First-principles data

Task: estimate the transition-state theory on optB88-vdW//r²SCAN+rVV10 result for the reaction [C6H6N]* + Ru(EtCp)2 → EtCp* + [C6H6N]Ru(EtCp) (Ru(EtCp)2 = bis(ethylcyclopentadienyl)ruthenium) at a full inhibitor layer of aniline (bound by aniline → C6H6N* + ½ H2; 5.4 per nm²), less one molecule per cell, on clean (111) facet of Cu (cell footprint 1.48 nm², gas pressure set to 10 Pa) (remark: not checked against measurements; a higher saddle may lie on the way; a surface atom is drawn up, over an unknown barrier; an inhibitor lifts off the surface, over an unknown barrier; from a constrained structure, not a true saddle; the products lie above the transition state; with estimated vibrations).
Answer: common logarithm of the forward reaction rate coefficient (per second, from the adsorbed state) at 250 °C -19.1